{"compound": "MgPd", "space_group": "P4/mmm", "method": "r2SCAN", "formation energy [eV/atom]": -0.7}
{"compound": "Cr3Mn3S8SbVZn2", "space_group": "P31m", "method": "r2SCAN", "formation energy [eV/atom]": -0.8}